Relaxed structures from a DFT study of these cases:
- In on Si's site with added H near the interface of pseudomorphic Si0.75Ge0.25 on Si(001)
- In on Si's site near the interface of pseudomorphic Si0.75Ge0.25 on Si(001)

They can include metastable forms and reference structures, such as a clean host or a free molecule. Learned potentials proposed many of the starting structures, and made any amorphous part.

A periodic cell (Ge30HInSi209), relaxed in r2SCAN:
241
Lattice="12.174 0 0 0 12.174 0 0 0 32.9198" pbc="T T T"
Si 7.916 0.595 0.681
Si 11.566 1.848 0.686
Si 3.04 3.027 0.705
Si 6.682 4.282 0.686
Ge 10.346 5.472 0.707
Si 1.831 6.676 0.7
Si 5.472 7.918 0.701
Ge 9.124 9.129 0.707
Ge 0.632 10.303 0.683
Si 4.274 11.557 0.707
Ge 0.016 0.019 2.076
Si 3.666 1.207 2.067
Ge 7.313 2.439 2.075
Si 10.973 3.631 2.093
Si 2.411 4.845 2.054
Si 6.108 6.103 2.051
Si 9.752 7.304 2.111
Si 1.23 8.47 2.094
Si 4.859 9.73 2.079
Si 8.473 10.972 2.075
Si 1.873 0.598 3.447
Si 5.472 1.79 3.45
Si 0.606 4.269 3.447
Ge 4.252 5.49 3.432
Si 7.914 6.705 3.43
Si 3.039 9.119 3.449
Si 6.674 10.344 3.448
Si 9.169 3.029 3.461
Si 11.583 7.89 3.464
Ge 10.307 11.562 3.478
Ge 1.227 2.423 4.841
Ge 8.539 4.873 4.841
Si 0.009 6.073 4.842
Si 3.614 7.311 4.833
Si 7.297 8.511 4.783
Si 10.968 9.706 4.81
Si 2.46 10.954 4.8
Si 6.09 12.167 4.821
Si 9.731 1.242 4.867
Ge 4.874 3.618 4.864
Si 7.897 0.639 6.189
Si 11.558 1.808 6.233
Si 6.713 4.245 6.245
Si 10.388 5.462 6.236
Si 1.822 6.678 6.214
Ge 5.481 7.88 6.195
Ge 9.137 9.077 6.191
Ge 0.61 10.364 6.201
Si 4.257 11.586 6.167
Si 3.034 3.042 6.268
Si 12.173 0.021 7.629
Si 3.639 1.188 7.571
Si 7.312 2.427 7.593
Si 11 3.634 7.588
Si 2.435 4.873 7.612
Si 6.086 6.045 7.605
Si 9.725 7.245 7.608
Si 1.192 8.5 7.558
Ge 4.882 9.779 7.591
Ge 8.548 10.987 7.585
Si 5.462 1.794 8.91
Si 9.184 2.986 8.923
Si 1.831 0.625 8.976
Si 0.621 4.263 8.992
Si 4.27 5.447 8.971
Si 7.904 6.64 8.958
Ge 11.555 7.908 8.996
Ge 2.983 9.146 8.967
Si 6.729 10.363 8.968
Si 10.378 11.562 9.014
Si 4.821 3.568 10.284
Si 8.574 4.798 10.252
Ge 7.333 8.523 10.34
Ge 6.116 0.018 10.367
Si 9.738 1.2 10.359
Si 1.251 2.449 10.351
Si 0.029 6.072 10.383
Ge 3.639 7.284 10.373
Si 10.957 9.752 10.408
Si 2.377 10.987 10.363
Si 6.778 3.98 11.485
Ge 11.588 1.792 11.742
Ge 10.322 5.496 11.737
Si 5.448 8.043 11.684
Si 7.952 0.617 11.787
Si 3.033 3.073 11.757
Si 1.811 6.688 11.791
Si 9.14 9.153 11.778
Si 0.611 10.347 11.766
Ge 4.198 11.643 11.756
H 6.373 5.334 11.98
Si 2.38 4.86 13.15
Si 9.757 7.349 13.146
Si 1.273 8.544 13.126
Si 3.586 1.276 13.152
Si 7.311 2.429 13.156
Ge 10.927 3.641 13.177
Ge 4.868 9.798 13.166
Si 8.538 10.964 13.155
Si 0.009 12.135 13.164
In 5.974 6.403 13.497
Si 1.819 0.574 14.527
Ge 5.447 1.834 14.542
Si 0.602 4.241 14.525
Ge 11.602 7.958 14.51
Si 10.356 11.557 14.524
Si 9.08 3.079 14.553
Si 3.045 9.111 14.555
Si 6.74 10.36 14.553
Si 4.049 5.39 14.69
Si 8.122 6.76 14.69
Ge 9.713 1.22 15.918
Ge 1.222 2.415 15.931
Ge 0.018 6.071 15.938
Si 10.952 9.773 15.931
Si 2.434 10.94 15.908
Si 6.085 12.152 15.929
Si 4.838 3.639 15.993
Si 8.555 4.873 15.977
Si 3.606 7.302 15.968
Si 7.355 8.565 15.965
Si 7.877 0.602 17.316
Si 11.552 1.829 17.328
Si 6.692 4.28 17.297
Si 10.357 5.452 17.346
Si 5.487 7.912 17.272
Si 9.151 9.173 17.331
Si 0.608 10.361 17.288
Si 4.252 11.551 17.281
Si 3.053 3.014 17.354
Si 1.825 6.72 17.361
Si 4.867 9.73 18.645
Si 3.649 1.184 18.683
Si 7.296 2.446 18.658
Si 10.971 3.644 18.701
Si 2.44 4.866 18.681
Si 6.086 6.1 18.659
Si 9.741 7.312 18.663
Si 1.195 8.545 18.683
Si 8.524 10.978 18.692
Si 12.171 12.173 18.667
Si 1.821 0.595 20.036
Si 5.478 1.822 20.025
Si 9.124 3.042 20.03
Si 0.621 4.257 20.047
Si 4.267 5.48 20.028
Si 7.913 6.704 20.02
Si 11.553 7.921 20.038
Si 3.043 9.134 20.021
Si 6.687 10.345 20.021
Si 10.35 11.577 20.041
Si 9.74 1.224 21.396
Si 1.226 2.428 21.395
Si 4.872 3.65 21.384
Si 8.519 4.874 21.38
Si 0 6.09 21.389
Si 3.65 7.306 21.381
Si 7.299 8.523 21.384
Si 10.946 9.744 21.396
Si 2.433 10.949 21.393
Si 6.088 12.171 21.384
Si 7.913 0.603 22.746
Si 3.05 3.042 22.747
Si 6.697 4.259 22.742
Si 10.346 5.478 22.741
Si 1.827 6.698 22.744
Si 5.475 7.912 22.742
Si 9.121 9.132 22.749
Si 0.605 10.343 22.749
Si 4.261 11.566 22.744
Si 11.568 1.829 22.75
Si -0.001 -0.001 24.104
Si 3.655 1.216 24.105
Si 7.305 2.432 24.1
Si 10.957 3.655 24.105
Si 2.435 4.87 24.1
Si 6.086 6.085 24.099
Si 9.737 7.302 24.101
Si 1.215 8.519 24.107
Si 4.869 9.739 24.1
Si 8.519 10.956 24.109
Si 1.826 0.61 25.46
Si 5.481 1.823 25.46
Si 9.131 3.039 25.459
Si 0.61 4.263 25.461
Si 4.261 5.476 25.457
Si 7.912 6.691 25.458
Si 11.562 7.909 25.461
Si 3.044 9.131 25.458
Si 6.692 10.345 25.463
Si 10.348 11.563 25.463
Si 9.74 1.216 26.822
Si 1.218 2.436 26.818
Si 4.87 3.649 26.815
Si 8.519 4.863 26.817
Si 12.173 6.085 26.821
Si 3.652 7.303 26.813
Si 7.306 8.517 26.816
Si 10.957 9.736 26.819
Si 2.436 10.957 26.816
Si 6.085 12.171 26.82
Si 7.911 0.604 28.177
Si 11.568 1.826 28.178
Si 3.046 3.043 28.174
Si 6.693 4.254 28.176
Si 10.345 5.47 28.175
Si 1.829 6.696 28.173
Si 5.479 7.906 28.169
Si 9.131 9.128 28.176
Si 0.612 10.346 28.173
Si 4.259 11.564 28.178
Si 3.653 1.218 29.536
Si 7.3 2.428 29.537
Si 10.956 3.649 29.541
Si 2.438 4.87 29.53
Si 6.08 6.08 29.53
Si 9.735 7.296 29.528
Si 1.223 8.522 29.532
Si 4.874 9.731 29.525
Si 8.523 10.954 29.535
Si 0.006 12.172 29.531
Si 1.83 0.605 30.894
Si 5.475 1.823 30.902
Si 9.125 3.035 30.893
Si 0.617 4.26 30.89
Si 4.258 5.475 30.898
Si 7.904 6.691 30.884
Si 11.566 7.904 30.877
Si 3.056 9.121 30.889
Si 6.694 10.344 30.888
Si 10.353 11.568 30.886
Si 8.497 4.862 32.237
Si 0.02 6.092 32.24
Si 7.278 8.509 32.24
Si 10.956 9.73 32.218
Si 2.475 10.955 32.237
Si 9.744 1.213 32.257
Si 1.222 2.433 32.251
Si 4.859 3.649 32.261
Si 3.652 7.299 32.263
Si 6.089 12.165 32.254

A periodic cell (Ge30HInSi209), relaxed in r2SCAN:
241
Lattice="12.174 0 0 0 12.174 0 0 0 32.9198" pbc="T T T"
Si 7.918 0.603 0.67
Si 11.568 1.856 0.675
Si 3.043 3.034 0.694
Si 6.685 4.289 0.675
Ge 10.35 5.479 0.696
Si 1.835 6.683 0.691
Si 5.476 7.925 0.692
Ge 9.127 9.136 0.698
Ge 0.635 10.31 0.674
Si 4.277 11.564 0.697
Si 2.413 4.851 2.044
Si 6.11 6.109 2.041
Ge 0.017 0.027 2.066
Si 3.667 1.216 2.057
Ge 7.315 2.446 2.065
Si 10.976 3.638 2.082
Si 9.755 7.31 2.102
Si 1.232 8.477 2.084
Si 4.861 9.737 2.069
Si 8.474 10.98 2.064
Si 1.872 0.608 3.438
Si 5.474 1.8 3.439
Si 0.608 4.275 3.438
Ge 4.254 5.496 3.422
Si 7.915 6.712 3.42
Si 3.041 9.127 3.439
Si 6.675 10.352 3.439
Si 9.171 3.039 3.45
Si 11.585 7.895 3.454
Ge 10.306 11.572 3.466
Si 6.091 0.003 4.81
Ge 1.226 2.432 4.836
Ge 8.538 4.881 4.833
Si 0.01 6.077 4.833
Si 3.614 7.318 4.822
Si 7.297 8.518 4.772
Si 10.966 9.714 4.795
Si 2.461 10.964 4.788
Si 9.733 1.253 4.857
Ge 4.875 3.625 4.857
Si 7.898 0.654 6.177
Si 11.556 1.818 6.23
Si 6.713 4.253 6.24
Si 10.389 5.465 6.228
Si 1.825 6.681 6.205
Ge 5.481 7.885 6.184
Ge 9.138 9.082 6.179
Ge 0.607 10.375 6.182
Si 4.257 11.599 6.155
Si 3.035 3.048 6.262
Si 1.183 8.508 7.535
Si 0.003 0.026 7.619
Si 3.645 1.198 7.569
Si 7.31 2.436 7.59
Si 10.989 3.64 7.59
Si 2.438 4.878 7.609
Si 6.081 6.053 7.599
Si 9.723 7.248 7.596
Ge 4.88 9.789 7.572
Ge 8.552 11 7.563
Si 5.462 1.818 8.914
Si 9.167 3.008 8.934
Si 7.903 6.646 8.947
Ge 2.967 9.169 8.936
Si 6.728 10.388 8.94
Si 1.834 0.632 8.969
Si 0.62 4.267 8.982
Si 4.271 5.451 8.974
Ge 11.554 7.912 8.982
Si 10.379 11.57 8.998
Si 9.74 1.204 10.345
Si 1.258 2.457 10.343
Si 4.861 3.592 10.309
Si 8.531 4.811 10.274
Ge 3.627 7.316 10.339
Ge 7.338 8.548 10.297
Ge 6.122 0.028 10.355
Si 0.03 6.077 10.371
Si 10.959 9.757 10.391
Si 2.381 10.993 10.356
Si 6.776 4.039 11.579
Si 5.459 8.071 11.641
Ge 11.594 1.789 11.726
Si 3.044 3.077 11.745
Ge 10.32 5.477 11.711
Ge 4.215 11.624 11.75
Si 7.972 0.583 11.774
Si 1.815 6.684 11.778
Si 9.138 9.149 11.752
Si 0.612 10.346 11.753
In 5.754 5.92 12.833
Si 3.597 1.27 13.135
Si 7.328 2.384 13.115
Si 9.726 7.328 13.101
Si 1.25 8.533 13.113
Si 8.55 10.942 13.143
Ge 10.921 3.631 13.164
Si 2.368 4.853 13.152
Ge 4.874 9.772 13.171
Si 0.015 12.134 13.152
H 6.807 6.424 14.321
Si 1.827 0.577 14.511
Ge 5.464 1.833 14.516
Si 9.073 3.062 14.529
Si 0.589 4.237 14.513
Ge 11.568 7.948 14.502
Si 3.03 9.109 14.54
Si 6.745 10.366 14.544
Si 10.362 11.556 14.512
Si 4.083 5.418 14.64
Si 8.181 6.806 14.778
Ge 9.724 1.222 15.909
Ge 1.233 2.418 15.916
Si 4.856 3.655 15.949
Ge 0.03 6.072 15.927
Si 3.64 7.311 15.931
Si 10.961 9.779 15.923
Si 2.443 10.945 15.894
Si 6.091 12.16 15.917
Si 8.582 4.848 15.986
Si 7.364 8.616 16
Si 7.886 0.605 17.304
Si 11.566 1.828 17.315
Si 3.075 3.027 17.325
Si 6.696 4.283 17.285
Si 10.382 5.453 17.347
Si 1.857 6.72 17.329
Si 5.495 7.918 17.271
Si 9.178 9.192 17.345
Si 0.623 10.36 17.275
Si 4.261 11.554 17.268
Si 7.303 2.449 18.646
Si 4.874 9.738 18.639
Si 3.661 1.194 18.661
Si 10.984 3.639 18.695
Si 2.453 4.869 18.661
Si 6.097 6.102 18.651
Si 9.754 7.314 18.66
Si 1.214 8.541 18.662
Si 8.534 10.993 18.695
Si 0.008 12.173 18.656
Si 1.834 0.602 20.02
Si 5.486 1.826 20.012
Si 9.131 3.045 20.019
Si 0.636 4.261 20.033
Si 4.275 5.484 20.016
Si 7.922 6.708 20.013
Si 11.572 7.923 20.025
Si 3.051 9.138 20.011
Si 6.695 10.35 20.015
Si 10.365 11.585 20.036
Si 6.095 0.003 21.375
Si 9.75 1.231 21.389
Si 1.237 2.432 21.382
Si 4.881 3.654 21.372
Si 8.528 4.877 21.371
Si 0.013 6.093 21.378
Si 3.66 7.31 21.371
Si 7.309 8.528 21.376
Si 10.959 9.746 21.384
Si 2.443 10.956 21.38
Si 7.921 0.608 22.736
Si 11.579 1.837 22.74
Si 3.059 3.046 22.736
Si 6.705 4.264 22.731
Si 10.357 5.483 22.73
Si 1.837 6.702 22.735
Si 5.484 7.916 22.732
Si 9.133 9.136 22.737
Si 0.616 10.35 22.737
Si 4.269 11.571 22.734
Si 0.007 0.005 24.093
Si 3.663 1.221 24.095
Si 7.313 2.437 24.09
Si 10.966 3.661 24.095
Si 2.444 4.874 24.09
Si 6.094 6.089 24.089
Si 9.746 7.307 24.09
Si 1.224 8.525 24.095
Si 4.877 9.743 24.09
Si 8.528 10.96 24.098
Si 1.834 0.615 25.45
Si 5.488 1.828 25.45
Si 9.139 3.045 25.449
Si 4.269 5.481 25.448
Si 7.921 6.696 25.447
Si 3.052 9.137 25.448
Si 0.618 4.269 25.451
Si 11.571 7.915 25.45
Si 6.701 10.35 25.451
Si 10.356 11.569 25.452
Si 6.092 0.002 26.809
Si 9.746 1.221 26.811
Si 1.224 2.442 26.808
Si 4.877 3.654 26.805
Si 8.526 4.869 26.807
Si 0.006 6.092 26.811
Si 3.659 7.308 26.803
Si 7.313 8.522 26.806
Si 10.964 9.742 26.808
Si 2.443 10.963 26.806
Si 7.917 0.61 28.166
Si 11.573 1.832 28.168
Si 3.052 3.049 28.164
Si 6.699 4.26 28.166
Si 10.351 5.476 28.164
Si 1.835 6.702 28.163
Si 5.486 7.912 28.159
Si 9.137 9.134 28.165
Si 0.618 10.352 28.163
Si 4.266 11.57 28.167
Si 0.011 0.004 29.521
Si 3.658 1.224 29.526
Si 7.305 2.434 29.526
Si 10.961 3.655 29.53
Si 2.443 4.876 29.52
Si 6.086 6.086 29.52
Si 9.74 7.303 29.518
Si 1.229 8.528 29.522
Si 4.879 9.737 29.515
Si 8.528 10.96 29.524
Si 1.834 0.612 30.884
Si 5.479 1.829 30.891
Si 9.13 3.042 30.883
Si 0.621 4.266 30.88
Si 4.263 5.482 30.887
Si 7.909 6.698 30.873
Si 11.571 7.91 30.866
Si 3.061 9.127 30.879
Si 6.699 10.35 30.878
Si 10.358 11.575 30.876
Si 9.747 1.22 32.246
Si 1.225 2.44 32.241
Si 8.501 4.869 32.226
Si 0.024 6.099 32.23
Si 7.282 8.516 32.23
Si 10.959 9.737 32.208
Si 2.479 10.962 32.227
Si 6.092 12.172 32.243
Si 4.863 3.656 32.251
Si 3.656 7.305 32.253

A periodic cell (Ge30HInSi209, charge +1, net moment 1 μB), relaxed in r2SCAN:
241
Lattice="12.174 0 0 0 12.174 0 0 0 32.9198" pbc="T T T"
Si 7.915 0.595 0.679
Si 11.566 1.849 0.684
Si 3.041 3.027 0.704
Si 6.682 4.282 0.685
Ge 10.345 5.471 0.705
Si 1.831 6.676 0.699
Si 5.471 7.918 0.699
Ge 9.122 9.128 0.705
Ge 0.631 10.303 0.681
Si 4.273 11.557 0.705
Si 6.106 6.104 2.049
Ge 0.014 0.021 2.074
Si 3.665 1.209 2.065
Ge 7.311 2.44 2.074
Si 10.971 3.632 2.092
Si 2.409 4.847 2.053
Si 9.749 7.305 2.109
Si 1.227 8.472 2.092
Si 4.856 9.731 2.077
Si 8.47 10.973 2.073
Si 1.873 0.597 3.444
Si 5.473 1.79 3.447
Si 0.607 4.269 3.446
Ge 4.253 5.49 3.43
Si 7.914 6.705 3.428
Si 3.038 9.12 3.447
Si 6.672 10.343 3.445
Si 9.169 3.028 3.458
Si 11.582 7.889 3.461
Ge 10.306 11.562 3.473
Ge 1.226 2.424 4.839
Ge 8.538 4.875 4.839
Si 0.007 6.074 4.84
Si 3.611 7.313 4.83
Si 7.295 8.513 4.78
Si 10.965 9.708 4.807
Si 2.458 10.956 4.799
Si 6.088 12.168 4.82
Si 9.73 1.243 4.866
Ge 4.873 3.62 4.863
Si 7.897 0.637 6.186
Si 11.559 1.807 6.23
Si 6.715 4.244 6.243
Si 10.39 5.46 6.234
Si 1.823 6.678 6.212
Ge 5.481 7.879 6.191
Ge 9.137 9.076 6.188
Ge 0.608 10.364 6.197
Si 4.256 11.586 6.164
Si 3.036 3.041 6.265
Si 12.171 0.021 7.628
Si 3.64 1.189 7.572
Si 7.313 2.427 7.592
Si 11.002 3.634 7.586
Si 2.435 4.874 7.611
Si 6.085 6.046 7.603
Si 9.724 7.245 7.604
Si 1.189 8.501 7.555
Ge 4.879 9.779 7.588
Ge 8.546 10.986 7.585
Si 5.466 1.795 8.91
Si 9.188 2.983 8.919
Si 1.83 0.623 8.973
Si 0.624 4.262 8.99
Si 4.272 5.446 8.97
Si 7.907 6.638 8.956
Ge 11.555 7.907 8.995
Ge 2.981 9.147 8.964
Si 6.727 10.36 8.966
Si 10.378 11.56 9.012
Si 8.577 4.796 10.249
Si 4.825 3.571 10.288
Ge 7.332 8.521 10.34
Ge 6.115 0.017 10.367
Si 9.738 1.2 10.359
Si 1.252 2.449 10.352
Si 0.03 6.072 10.381
Ge 3.635 7.286 10.37
Si 10.953 9.751 10.408
Si 2.374 10.987 10.364
Si 6.784 3.98 11.487
Ge 11.591 1.789 11.741
Ge 10.325 5.494 11.736
Si 5.446 8.042 11.684
Si 7.953 0.615 11.786
Si 3.037 3.069 11.756
Si 1.813 6.687 11.791
Si 9.14 9.15 11.78
Si 0.61 10.344 11.766
Ge 4.199 11.639 11.755
H 6.4 5.34 11.984
Si 2.384 4.859 13.149
Si 9.753 7.346 13.147
Si 1.269 8.542 13.128
Si 3.587 1.274 13.156
Si 7.313 2.428 13.157
Ge 10.929 3.641 13.179
Ge 4.865 9.797 13.171
Si 8.536 10.963 13.157
Si 0.008 12.134 13.166
In 5.976 6.402 13.497
Si 1.82 0.573 14.528
Ge 5.449 1.832 14.542
Si 0.606 4.24 14.527
Ge 11.601 7.955 14.514
Si 10.356 11.556 14.525
Si 9.083 3.077 14.555
Si 3.042 9.11 14.559
Si 6.74 10.359 14.556
Si 4.049 5.389 14.695
Si 8.122 6.759 14.697
Ge 9.713 1.221 15.922
Ge 1.224 2.416 15.934
Ge 0.018 6.071 15.942
Si 10.949 9.773 15.934
Si 2.433 10.94 15.912
Si 6.084 12.152 15.931
Si 4.843 3.639 15.995
Si 8.557 4.872 15.982
Si 3.606 7.303 15.971
Si 7.351 8.566 15.968
Si 7.878 0.601 17.317
Si 11.554 1.828 17.329
Si 6.695 4.279 17.301
Si 5.488 7.912 17.277
Si 9.152 9.171 17.335
Si 0.608 10.359 17.29
Si 4.253 11.55 17.284
Si 3.056 3.014 17.355
Si 10.36 5.451 17.35
Si 1.827 6.717 17.365
Si 4.866 9.731 18.649
Si 3.651 1.184 18.684
Si 7.297 2.445 18.661
Si 10.972 3.643 18.704
Si 2.442 4.866 18.684
Si 6.087 6.1 18.662
Si 9.741 7.311 18.666
Si 1.194 8.545 18.685
Si 8.521 10.977 18.693
Si 12.17 12.172 18.669
Si 1.822 0.595 20.037
Si 5.48 1.822 20.027
Si 9.125 3.041 20.032
Si 0.624 4.256 20.049
Si 4.27 5.48 20.031
Si 7.914 6.703 20.023
Si 11.555 7.92 20.041
Si 3.044 9.133 20.023
Si 6.688 10.344 20.024
Si 10.351 11.576 20.042
Si 9.739 1.224 21.397
Si 1.226 2.428 21.396
Si 4.873 3.65 21.385
Si 8.52 4.874 21.382
Si 0.001 6.09 21.391
Si 3.65 7.306 21.383
Si 7.299 8.523 21.386
Si 10.945 9.744 21.397
Si 2.433 10.949 21.393
Si 6.087 12.172 21.385
Si 7.914 0.603 22.747
Si 3.051 3.042 22.748
Si 6.699 4.259 22.743
Si 10.348 5.478 22.742
Si 1.828 6.697 22.746
Si 5.477 7.912 22.743
Si 9.123 9.131 22.75
Si 0.607 10.343 22.75
Si 4.262 11.566 22.745
Si 11.569 1.829 22.75
Si 12.172 -0.001 24.104
Si 3.654 1.217 24.105
Si 7.305 2.433 24.101
Si 10.957 3.655 24.105
Si 2.435 4.87 24.101
Si 6.085 6.085 24.1
Si 9.736 7.303 24.102
Si 1.215 8.52 24.107
Si 4.868 9.739 24.101
Si 8.518 10.956 24.109
Si 1.827 0.61 25.46
Si 5.482 1.823 25.46
Si 9.132 3.039 25.459
Si 0.611 4.263 25.46
Si 4.262 5.476 25.458
Si 7.914 6.691 25.459
Si 11.563 7.909 25.462
Si 3.044 9.131 25.459
Si 6.694 10.345 25.463
Si 10.349 11.563 25.463
Si 9.738 1.216 26.821
Si 1.216 2.437 26.818
Si 4.869 3.65 26.815
Si 8.518 4.864 26.817
Si 12.172 6.086 26.821
Si 3.651 7.304 26.813
Si 7.305 8.518 26.816
Si 10.956 9.737 26.819
Si 2.434 10.958 26.816
Si 6.084 12.172 26.819
Si 7.911 0.605 28.176
Si 11.568 1.827 28.177
Si 3.046 3.043 28.174
Si 6.693 4.254 28.175
Si 10.345 5.471 28.175
Si 1.829 6.696 28.173
Si 5.48 7.907 28.169
Si 9.131 9.128 28.175
Si 0.612 10.347 28.173
Si 4.259 11.565 28.177
Si 0.004 -0.001 29.531
Si 3.651 1.22 29.535
Si 7.298 2.429 29.536
Si 10.954 3.65 29.54
Si 2.436 4.871 29.529
Si 6.078 6.081 29.529
Si 9.733 7.298 29.528
Si 1.221 8.523 29.531
Si 4.872 9.733 29.525
Si 8.521 10.956 29.534
Si 1.829 0.606 30.893
Si 5.475 1.823 30.901
Si 9.125 3.035 30.892
Si 0.616 4.26 30.889
Si 4.258 5.476 30.897
Si 7.904 6.692 30.883
Si 11.565 7.904 30.876
Si 3.055 9.121 30.888
Si 6.693 10.344 30.887
Si 10.353 11.569 30.885
Si 8.494 4.863 32.235
Si 0.018 6.093 32.239
Si 7.274 8.511 32.238
Si 10.952 9.732 32.217
Si 2.473 10.957 32.236
Si 9.742 1.215 32.255
Si 1.22 2.435 32.251
Si 4.857 3.651 32.26
Si 3.649 7.3 32.262
Si 6.086 12.167 32.252
